## ordered SrHf0.5Ti0.5O3 (Amm2, #38), (010)-plane biaxial strain: -1.6%
GGA-PBE results
electron effective mass: 1.55 electron masses